- beta-Ga2O3 [C2/m], vanadium (V, which isn't a vacancy) on Ga's site, on the Ga site with 4 O neighbours at a mean 1.84 Å, net spin 0 μB at charge +2 and 1 μB at charge +1, in a metastable form at charge +1: DFT (r2SCAN) (remark: the host also self-traps holes; such energies were too low in their lab check) vertical emission energy for radiative hole capture at charge state +1 0.35 eV, E_abs for hole photoemission to the valence band from q = +2 (vertical) 2.65 eV
- amorphous In-Ga oxide (In:Ga = 1:1), Ga atom (bonded to 5 O; 3.04 Å from the defect) at an O vacancy with one H 2.1 Å away (charge -1; as H on metal; the missing O was bonded to 2 In and 1 Ga; the metals nearest to the vacant site are Ga at 1.6 Å, In at 2.0 Å, In at 2.2 Å, In at 3.7 Å and Ga at 3.7 Å): DFT (r2SCAN) (remark: such values missed their lab check; a learned potential made the glass; it may ionize in a larger cell; metals trap two of the electrons, and in HSE06 such forms are almost never as stable as charge +1; the sign means little, as η is near 1) gallium-71 quadrupolar coupling C_Q 9.7 MHz, quadrupolar asymmetry parameter ηQ 0.92
- 4H-SiC (P63mc) with Pb on 6.25% of the C sites (3.0×10²¹ cm⁻³), periodic array of neutral dopants, site beside 4 Si (hexagonal), at the undoped r2SCAN lattice, site symmetry 3m, no spin-orbit coupling: TASK on r2SCAN geometries (remark: not checked against measurements; the structure may be peculiar to so small a cell; another form is close in energy, and other methods may prefer it; the doped cell is a semimetal) theoretical mean energy of the second-lowest Pb p level in the gap (above the valence band edge) 2.85 eV, theoretical bottom of the second-lowest Pb p level in the gap (above the valence band edge) 2.63 eV, theoretical top of the second-lowest Pb p level in the gap (above the valence band edge) 3.09 eV, filling of the second-lowest Pb p level in the gap 14 %, share on Pb of the second-lowest Pb p level in the gap 38 %
- low-density amorphous structure of InGaZnO4 at 4.75 grams per cubic centimetre, In atom (bonded to 6 O; to 5 O without the defect; 2.99 Å from the defect) at interstitial H (charge -1; as a hydroxyl; nearest metals Zn at 2.6 Å, Zn at 2.7 Å, In at 3.0 Å, Ga at 3.5 Å and In at 3.8 Å): HSE06 on r2SCAN geometries (remark: such values missed their lab check, which had only other elements; a learned potential made the glass; the structure isn't a minimum in HSE06; metals trap two of the electrons, and in HSE06 such forms are almost never as stable as charge +1; includes a lasting rearrangement of the glass) ¹¹⁵In quadrupolar coupling constant C_Q -304 MHz
- H at an interstitial site in amorphous In-Si-Zn oxide (In:Si:Zn = 3:1:2 at. ratio), mean over sites: DD-PBE0 (remark: a learned potential made the glass; not checked against measurements; some of its traps are shallow in r2SCAN, and may ionise in a larger cell) total energy of the O–H configuration with two electrons trapped nearby minus that of the hydride, both at charge -1 -0.47 eV
- gallium nitride GaN, point defect Na_{Ga}, charge -2, C3v symmetry, local vibrational mode: the 3rd highest of 7, mostly of atoms other than the defect's Na, 2-fold degenerate: PBEsol at r2SCAN's lattice (remark: may lie within the host's longitudinal optical band) harmonic frequency 745 cm-1
- crystalline InP (F-43m) containing 6.25 Sc_In impurities per hundred In sites (1.2×10²¹ cm⁻³), periodic array of neutral dopants, at the undoped r2SCAN+rVV10 lattice, no spin-orbit coupling: LAK on r2SCAN geometries (remark: not checked against measurements) ⟨E⟩ − E_VBM of the lowest Sc d conduction-band level 2.63 eV, bottom edge of the lowest conduction-band Sc d level, measured from the VBM 2.28 eV, maximum energy of the lowest Sc d-derived band within the conduction band above E_VBM 3.75 eV, filling of the lowest Sc d level in the conduction band 0.0 %, Sc-projected weight of the lowest Sc d state in the conduction band 54 %
- CuCl(110), ligand transfer Cl* + HBr → Br* + HCl, which hands Br to a top Cu atom (originally bonded to 3 Cl), 1.60 nm² cell: r2SCAN+rVV10 (remark: the whole slab distorted, so it may not be the real surface) difference in zero-point energy between the transition state and the adsorbed state (TS minus adsorbed) -0.04 eV, ZPVE correction to the saddle-point energy relative to isolated reactants 0.00 eV, zero-point correction to the adsorption energy before reaction 0.04 eV, ZPE correction to the reaction energy (separated reactants → separated products) 0.01 eV
- 2H-MoTe2, point defect Na_{i}, with the pure elements as reservoirs: r2SCAN+rVV10 with HSE06 band edges (remark: a lower state may be missing; not checked against measurements) formation energy for EF in the middle of the band gap -0.14 eV, lowest-formation-energy charge state at midgap 1 e
- substitutional Bi at the Σ9 (221)[1-10] symmetric tilt grain boundary of fcc Al, one Bi atom per 0.48 nm² of boundary, pulled along its normal at 0 K with the lateral lattice held, 80-site bicrystal 5.6 Å across at its narrowest with boundaries 14 Å apart, strain counted from the clean bicrystal's length, tension positive: RPBE (remark: not fully relaxed; a rearranged structure's, as it has already given way in part) stress along the loading direction at 24% strain 4.8 GPa
- Na/Nb co-doped CaTiO3 perovskite (2 Na replacing Ca and 2 Nb replacing Ti per 8 f.u.), one quasi-random cell, stress-free, space group P1, pseudocubic axes a ≤ b ≤ c, single domain at 0 K and fixed strain: DFT (PBEsol) (remark: the same calculation in r2SCAN+rVV10 missed its lab check; the perovskite cell's tilts and polarity may come from its cation order; the cell is polar, so this may be a frozen ferroelectric's response; r2SCAN+rVV10 overestimates undoped CaTiO3's permittivity) min. principal dielectric constant (static) 67.0, intermediate principal static relative permittivity 142, static dielectric constant κ along the highest-permittivity principal axis 178
- the aqueous cleavage of the Al-P bond of AlCl2(H2O)-PH2 (a cluster model of AlP) by acid hydrolysis with H3O⁺, 3 further explicit waters, etchant at 1 mol/L, hydrolysis: ωB97M-V/SMD//B3LYP-D4 (remark: this method missed its lab check; the metal has fewer neighbors than in many solids, so may react far more easily than its film; the metal may hold too few waters; ωB97M-V's barriers on metals are below measured ones) activation free energy at 25 °C (largest rise from the reactants or any earlier minimum) 46.0 kJ mol⁻¹, log10 of the reaction rate per bond in 1/s from the Eyring equation at 25 °C with 1 M etchant 4.7
- fluorinated m-ZrO2(-111) with 18.0 F/nm², reaction Zr(C2H5)2* + F* + Zn(C2H5)2(g) → Zr(C2H5)3* + ZnF(C2H5)(g) at a top Zr atom (originally bonded to 6 F; already out on the surface, 6.4 Å from its lattice site), in a rebuilt form of the surface, 1.33 nm² cell: ωB97M-V//r2SCAN+rVV10 (remark: not checked against measurements; the last uptake includes an O atom's return to its site; the surface has many rebuilt forms, and lower ones may exist; the surface is metastable, as it has a lower form) reaction energy for uptake of the ligand 1.32 eV
- bilayer of BiTeCl (Te-Bi-Cl from the bottom) in AbC BaC stacking, sites lettered from the bottom, anions in capitals: rev-vdW-DF2 (remark: not checked against measurements; sensitive to the choice of valence shells) relative energy ΔE (reference: AbC AcB stacking) -6.34 meV per unit cell, perpendicular distance between facing atomic planes of neighbouring layers 2.959 Å
- shorted capacitor with a tetragonal PbTiO3 (001) ferroelectric layer (P4mm) on SrRuO3(001) with SrO termination and under Ir(001), 17 cation planes thick, ending in TiO2, cubic perovskite SrRuO3 and fcc Ir strained to fit the film, abrupt single-domain model, polarized away from the top interface: r2SCAN+rVV10 (remark: not checked against measurements; carriers spilled into the film in r2SCAN+rVV10, so barriers and fields reflect a pinned band edge, not the interface) P⊥(mid-film)/P⊥(bulk) 86 %
- CH2CNH on the mixed aluminum/ruthenium-terminated RuAl (110) surface: rev-vdW-DF2 intramolecular N–H bond length of the adsorbed species 1.03 Å